Task: estimate the LAK on r2SCAN geometries result for an O atom (neighbours In at 2.08 Å (which has 4 O), In at 2.09 Å (4 O), In at 2.18 Å (6 O); 2.89 Å from the defect) at an O vacancy with one H 3.4 Å away (charge 0; as H on metal; the missing O was bonded to 2 In and 1 Ga; the metals nearest to the vacant site are In at 2.0 Å, In at 2.1 Å, In at 3.4 Å, In at 3.5 Å and In at 3.7 Å) in a-InGaO (In:Ga = 3:1) (remark: not checked against measurements; a learned potential made the glass; this form is never the stable one in HSE06).
Answer: ¹⁷O a_iso -102 MHz, smallest-magnitude principal value of the ¹⁷O hyperfine tensor -79.0 MHz, intermediate-magnitude principal value of the ¹⁷O hyperfine tensor -80.0 MHz and oxygen-17 principal hyperfine parameter A of largest magnitude -149 MHz

Task: estimate the r2SCAN result for an O atom (neighbours Ga at 1.80 Å (which has 3 O), Ga at 1.85 Å (4 O), In at 2.25 Å (5 O); 5.47 Å from the defect) at an O vacancy holding one H (charge 0; as H on metal; the missing O was bonded to 2 In and 2 Ga; nearest metals Ga at 1.7 Å, Ga at 2.3 Å, In at 2.4 Å, In at 2.6 Å and Ga at 3.6 Å) in a-InGaO (In:Ga = 1:2) (remark: not checked against measurements; a learned potential made the glass; it may ionize in a larger cell; this form is never the stable one in HSE06).
Answer: ¹⁷O a_iso -134 MHz, smallest-magnitude principal value of the ¹⁷O hyperfine tensor -117 MHz, intermediate-magnitude principal value of the ¹⁷O hyperfine tensor -118 MHz and oxygen-17 principal hyperfine parameter A of largest magnitude -168 MHz

Q: What does HSE06 on r2SCAN geometries give for an O atom (neighbours Ga at 1.85 Å (which has 2 O), Zn at 2.00 Å (4 O), In at 2.20 Å (6 O), In at 2.36 Å (6 O); 3.06 Å from the defect) at an O vacancy holding one H (charge 0; as H on metal; the missing O was bonded to 2 In and 1 Ga; nearest metals Ga at 1.7 Å, In at 2.0 Å, In at 2.4 Å, Ga at 3.3 Å and Zn at 3.4 Å) in amorphous InGaZnO4 (cooled at 3 K/ps) (remark: not checked against measurements; a learned potential made the glass; it may ionize in a larger cell; this form is never the stable one in HSE06)?
A: The ¹⁷O a_iso is -49.2 MHz, the smallest-magnitude principal value of the ¹⁷O hyperfine tensor is -39.3 MHz, the intermediate-magnitude principal value of the ¹⁷O hyperfine tensor is -39.8 MHz and the oxygen-17 principal hyperfine parameter A of largest magnitude is -68.5 MHz.